First-principles data

Compound, Symmetry, System, Theory, Remark, Result
Ti5C4N(10-11) surface, R-3m, "top layer half a layer of N, then Ti", DFT-r2SCAN, -, outer atoms move out from slab middle (N) -0.23 Å
BaMgTe2, Pnma, "hydrogen in an interstitial position (H(i)), at the allowed chemical potentials that minimize its formation energy", r²SCAN+rVV10 with HSE06 band edges, -, formation energy with Fermi level in mid gap 1.47 eV
Na2BeSiO4, P21/c, "N on O's site, site 4e at 0.44 0.17 0.93", DFT-HSE06, further charges may be stable, transition level above valence band (0/-1) 3.05 eV; transition level below conduction band (0/-1) 3.48 eV
InTe2Se(001) surface, P2_1/m, "top layer Te, then Te and In", r²SCAN+rVV10, -, work function 4.8 eV
SrGa3.6Al0.4O7, C2/c, random mixed crystal, DFT-HSE06, -, calculated band gap 4.5 eV
Ca3SeS2, P-3m1, "Se vacancy, in the growth that favours it most", r²SCAN with HSE06 band edges, further charges may be stable, formation energy with Fermi level in mid gap -0.67 eV
NdPO4, P21/c, "neutral P vacancy, P-rich", DFT-r2SCAN, -, formation energy 12.8 eV
CaV4O9, P4/n, -, r²SCAN+U, -, energy above hull 8 meV/atom; density 3.73 g/cm³
ZnO, -, "S migration by the vacancy mechanism, wurtzite, on O's site, paired with a vacancy of O, charge 0", RPA+ on HSE06's orbitals, "In r2SCAN, at the highest saddle, a mostly filled level lies 0.18 eV above the host's conduction edge, so with that method's gap the defect may not hold this charge there; this method missed its lab check", migration barrier (within the (0 0 1) plane) 2.94 eV
YFe2Si2(103) surface, I4/mmm, "top layer Fe, then Si", DFT-r2SCAN, -, outer atoms move out from slab middle (Fe) -0.37 Å
MgZn3S4(100) surface, P-43m, "top layer half a layer of Zn, then 2 S, from the bulk band edges", DFT-HSE06, -, electron affinity 2.9 eV
K2LiGaF6, Fm-3m, "lithium vacancy (VLi), at the allowed chemical potentials that minimize its formation energy", r²SCAN with HSE06 band edges, further charges may be stable, formation energy with Fermi level at valence band top (charge +1) 1.86 eV; formation energy with Fermi level at valence band top (charge 0) 1.09 eV; formation energy with Fermi level at valence band top (charge -1) 3.53 eV